Computed values

## GeTe2Y3 (#71), (100) surface, 6.3 Å thick layer
LDA results
remark: doubtful: it includes the strain energy of another functional's geometry
surface energy per unit area: 1.28 J/m2

## Pd3Se (#63), (110) surface, 13.6 Å thick layer
PET-MAD-S 1.6 (machine-learned potential) results
surface energy per unit area: 1.11 J/m2

## V9W (#11), (010) surface, 4.2 Å thick layer
SOGGA results
remark: doubtful: it includes the strain energy of another functional's geometry
surface energy per unit area: 2.94 J/m2

## InSnBr3 (R3c), (11-20) surface, 8.0 Å film
HSE results
remark: doubtful: it includes the strain energy of another functional's geometry
surface energy per unit area: 0.04 J/m2

## CTaZr (#12), (110) surface, 9.1 Å thick layer
HSE results
remark: doubtful: it includes the strain energy of another functional's geometry
surface energy per unit area: 2.92 J/m2

## Al2Co3Mo3 (#155), (10-10) surface, 10.0 Å thick layer
MACE-MPA-0 (machine-learned potential) results
surface energy per unit area: 2.19 J/m2

## Pd4Au (Immm), (001) surface, 20.8 Å film
HSE results
remark: doubtful: it includes the strain energy of another functional's geometry
surface energy per unit area: 1.61 J/m2

## Co2Cu2Ni3 (#107), (100) surface, 6.1 Å thick layer
EAM (force field) results
surface energy per unit area: 2.02 J/m2

## Al3NiPtRh (#99), (110) surface, 6.2 Å thick layer
r²SCAN results
surface energy per unit area: 1.64 J/m2

## CoGa2Mg (#14), (010) surface, 10.7 Å thick layer
HSE results
remark: doubtful: it includes the strain energy of another functional's geometry
surface energy per unit area: 1.58 J/m2

## AuBiO2 (#11), (110) surface, 9.2 Å thick layer
GGA-PBEsol results
surface energy per unit area: 0.83 J/m2

## HfTi3Ga2 (Pmc21), (010) surface, 8.3 Å film
GGA-PBEsol results
surface energy per unit area: 2.20 J/m2

## AsFe3 (#194), (10-10) surface, 8.7 Å thick layer
optB86b-vdW results
remark: doubtful: it includes the strain energy of another functional's geometry
surface energy per unit area: 1.13 J/m2

## CNNb2 (#194), (11-20) surface, 7.8 Å thick layer
MS-PBEl results
remark: doubtful: it includes the strain energy of another functional's geometry
surface energy per unit area: 2.36 J/m2

## TeTi3 (#221), (111) surface, 9.4 Å thick layer
HSE results
remark: doubtful: it includes the strain energy of another functional's geometry
surface energy per unit area: 1.39 J/m2

## MgPt2Si2 (#12), (010) surface, 10.3 Å thick layer
HISS results
remark: doubtful: it includes the strain energy of another functional's geometry
surface energy per unit area: 2.20 J/m2

## Sb2Sr (#11), (110) surface, 6.4 Å thick layer
r²SCAN+SOC results
remark: doubtful: it includes the strain energy of another functional's geometry
surface energy per unit area: 0.47 J/m2

## MnPt2Sn4 (#166), (0001) surface, 9.1 Å thick layer
PET-OMat-S (machine-learned potential) results
surface energy per unit area: 0.54 J/m2

## Co2PtTe6 (#162), (11-20) surface, 10.0 Å thick layer
r²SCAN results
surface energy per unit area: 0.72 J/m2

## Sr2FeAuO6 (R-3), (11-20) surface, 5.6 Å film
HSE results
remark: not the ground state; doubtful: it includes the strain energy of another functional's geometry
surface energy per unit area: 0.77 J/m2

## YNiF5 (C2/c), (100) surface, 8.1 Å film
GGA-PBEsol results
remark: not the ground state
surface energy per unit area: 0.85 J/m2

## PtTe (#131), (101) surface, 6.8 Å thick layer
HISS results
remark: doubtful: it includes the strain energy of another functional's geometry
surface energy per unit area: 0.72 J/m2

## Cu3Sn (I4/mmm), (100) surface, 7.7 Å film
r²SCAN+SOC results
surface energy per unit area: 1.13 J/m2

## AsClNbO5Rb (#129), (100) surface, 13.4 Å thick layer
HSE03 results
remark: doubtful: it includes the strain energy of another functional's geometry
surface energy per unit area: 0.41 J/m2